La8C8Cl5 [P21/c] was studied in r²SCAN, where its lanthanum 5d occupation number per atom equals 1.8, its DOS-weighted average of E − EF over occupied La 5d states equals -3.33 eV, its lanthanum 4f occupation number per atom equals 0.2, its DOS-weighted average of E − EF over occupied La 4f states equals -2.67 eV, its carbon 2p occupation number per atom equals 3.0 and its DOS-weighted average of E − EF over occupied C 2p states equals -4.19 eV.
SnGa2In6 [C2/m] was studied in r²SCAN, where its DOS at EF equals 0.46 per eV per atom.
Within r2SCAN+U+rVV10, MnSrLi2Br6 [R3] is found to have a magnetization M of 0.50 μB per atom.
DySrSi4N7 [P63mc] was studied in r2SCAN shifted to the HSE06 gap (remark: 4f levels left out), where its E_onset (direct absorption, α = 1/μm) equals 4.72 eV, its calculated onset–gap separation (E_onset − E_gap) equals 0.56 eV, its E_onset (direct absorption, α = 10/μm) equals 5.32 eV, its α_direct at λ = 589 nm equals 0.00 per μm and its maximum theoretical PV efficiency for a 0.5-micrometer-thick absorber (direct absorption only) equals 0.0 %.
Within r2SCAN+rVV10, C16H18Br2Sn [P21] is found to have a formation enthalpy of -0.09 eV atom⁻¹.
Within r²SCAN, VTi10Sb5 [I422] is found to have a DOS at EF of 0.80 per eV per atom.
ordered Mg0.5Zn0.5Se [Pmn21] was studied in r2SCAN+rVV10, where its bulk modulus B0 equals 58 GPa.
Within r²SCAN, CaNb4O6 [P4/mmm] is found to have a mean Bader atomic volume of calcium of 13.6 Å³, a mean Bader atomic volume of niobium of 12.3 Å³ and a mean Bader atomic volume of oxygen of 12.7 Å³.